## YScO<sub>3</sub> in #161
DFT (PBEsol) results
minimum optical phonon frequency ω<sub>min</sub> at the Γ point (imaginary modes negative): 166.4 cm-1

## CaTiO2Se in Pmm2
DFT-LDA results
minimum optical phonon frequency ω<sub>min</sub> at the Γ point (imaginary modes negative): -187.0 cm-1

## HfZr2SiO8 in I-4
MACE-MPA-0 (machine-learned potential) results
minimum optical phonon frequency ω<sub>min</sub> at the Γ point (imaginary modes negative): 92.50 cm-1

## In<sub>2</sub>GaAlO<sub>6</sub> in #8
DFT (PBEsol) results
minimum optical phonon frequency ω<sub>min</sub> at the Γ point (imaginary modes negative): 68.96 cm-1